compound	system	theory	G0W0 quasiparticle band gap including spin-orbit coupling (r2SCAN starting point) [eV]	CBM spin splitting (G0W0+SOC, r²SCAN starting point) [eV]	spin-orbit-corrected offset of the lowest empty d level above EC in single-shot GW starting from r2SCAN [eV]
chalcopyrite CuFeS2	start: r²SCAN	spin-polarised G0W0 from r2SCAN (with r2SCAN+U's spin-orbit coupling added)	0.86	0.00	0.00
T′-La2CuO4	start: r²SCAN	spin-polarised G0W0 from r2SCAN (with r2SCAN+U's spin-orbit coupling added)	1.64	0.00	0.00
spinel CoRh2O4	start: r²SCAN	spin-polarised G0W0 from r2SCAN (with r2SCAN+U's spin-orbit coupling added)	1.85	0.00	0.00